According to vdW-DF-C09, the (001) facet of Ti4VN4 (space group I4/m) (4.2 Å thick layer) has a DOS within ~0.2 eV of EF of 0.665 states/eV per atom.

According to r2SCAN+SOC, Tl substituting for K in RbKAlF5 (space group Pmmm) (1 in 4) (remark: doubtful: it includes the strain energy of another functional's geometry) has a ΔE_sub of 2.6 eV.

At the HSEsol level, the (100) facet of CaMnF6 (space group C2/m) (11.7 Å thick layer) shows a magnetization M of 0.4 Bohr magnetons per atom.

According to HSE06 hybrid DFT, the (10-10) surface of La2PdAl6 (space group P-3m1) (5.2 Å film) (remark: doubtful: it includes the strain energy of another functional's geometry) has a γ_surf of 1.0 J/m2.

At the PET-MAD-S 1.6 (machine-learned potential) level, the (100) surface of Ag2CdSiS4 (space group I-42m) (11.0 Å film) shows a γ_surf of 0.7 J/m2.

According to BEEF-vdW, neutral hydrogen in an interstitial position in CaMnOS (space group Cmc2_1) (supercell of 32 atoms) (remark: not the ground state) has a net μ_spin per cell of 39 μ_B and a largest on-site spin moment of 4.319 μ_B.

At the TASK level, triclinic CaGe2O5 shows a strong-absorption onset (α = 10 μm⁻¹) of 5.933 eV, a reflectivity R(λ = 589 nm) of 7.808 %, a refractive index at 589 nm of 1.776, an extinction coefficient k at 589 nm of 0.000, a refractive index at 193 nm of 2.043 and an extinction coefficient k at 193 nm of 0.235.

According to HSE06 hybrid DFT, the (100) facet of Nb2Co2In (space group P4/mbm) (14.0 Å thick layer) (remark: doubtful: it includes the strain energy of another functional's geometry) has a γ_surf of 2.3 J/m2.

At the DFT (PBEsol) level, Gd3CuO6 (space group P-1) shows an a of 3.663 Å, a b lattice parameter of 5.416 Å, a lattice parameter c of 6.764 Å, a theoretical density of 8.013 g/cm³, an average nearest-neighbor distance ⟨dNN⟩ of 2.038 Å and a shortest interatomic distance d_min of 1.831 Å.

According to HSE06 hybrid DFT, oxygen on the nitrogen site (site 2 of 3) in Ga6Al2N3As5 (space group P1) (1/6 substitution) has a computed energy separation between the highest filled and lowest empty states of 0.000 eV.

According to DFT (PBEsol), MgPb6S7 (space group C2/m) has an atomic volume of 25 Å3/atom.

According to PBEsol+U, Ni substituting for Al (site 1 of 2) in SrAl4O7 (space group C2/c) (1 in 8) (remark: doubtful) has a computed widest gap in the density of states around EF of 1.637 eV. Measurements on SrAl4O7 (C2/c) find an optical gap of 5.11 eV (powder, doped with 15% Dy3+, combustion synthesis, UV absorption).

According to r2SCAN meta-GGA, I substituting for Se in Cd6SSe2Te3 (space group C222) (1 in 4) has a computed widest gap in the density of states around EF of 0.977 eV and a computed energy separation between the highest filled and lowest empty states of 0.000 eV.

According to HSE06 hybrid DFT, tin on the molybdenum site in epsilon-MoO3 (1/8 substitution) (remark: doubtful: it includes the strain energy of another functional's geometry) has a ΔE_sub of 5.9 eV.

At the PBEsol+D3 level, antimony on the magnesium site in cubic RbMgCl3 (1/7 substitution) (remark: doubtful: it includes the strain energy of another functional's geometry) shows a ΔE_sub of 5.7 eV.

According to r2SCAN meta-GGA, Ca3Ir2B (space group C2/c) has an E_form of -0.5 eV per atom.

According to r2SCAN+SOC, Sc2Au4ZnGa (space group R-3m) (remark: doubtful: it includes the strain energy of another functional's geometry) has an E_form of -0.7 eV per atom.

According to mBEEF, neutral lithium in an interstitial position in GaAl6BN8 (space group F-43m) (supercell of 32 atoms) (remark: doubtful) has a net μ_spin per cell of 0.111 μ_B and a largest on-site spin moment of 0.032 μ_B.

According to r2SCAN meta-GGA, a sheet of In2Si2Te5S (remark: doubtful) has an ionization energy of 5.6 eV.

According to DFT-LDA, arsenic on the phosphorus site (site 2 of 6) in GaB2P3 (space group Cm) (1/12 substitution) (remark: doubtful: it includes the strain energy of another functional's geometry) has a ΔE_sub of 0.6 eV.

At the vdW-DF-cx level, Hf2Ta4NbC7 (space group I4mm) shows a DOS within ~0.4 eV of EF of 0.294 states/eV per atom.

At the vdW-DF-cx level, Ti5Mn3In (space group Imm2) shows a DOS within ~0.4 eV of EF of 1.008 states/eV per atom.

According to DFT (PBEsol), CoCu3In6 (space group P3m1) has a minimum optical phonon frequency ω_min at the Γ point (imaginary modes negative) of 51.42 cm^-1.

According to PET-OMat-S (machine-learned potential), MnFe8 (space group I4/mmm) has an atomic volume of 11 Å3/atom.